Calculated properties

According to HSE06, As substituting for Se (next to 1 Mo and 2 Ti) in a sheet of TiMoSe4 (12.5% As) has a density of states N(E) averaged over approximately E_F ± 0.4 eV of 0.314 states/eV per atom.
At the r2SCAN+SOC level, cubic iron silicide (Fe₁₁Si₅) (Pm3̄m) shows a density of states N(E) averaged over approximately E_F ± 0.4 eV of 0.723 states/eV per atom, a largest local magnetic moment (spin contribution) of 2.789 Bohr magnetons and a largest magnitude of the atomic orbital moment μ_L of 0.036 Bohr magnetons.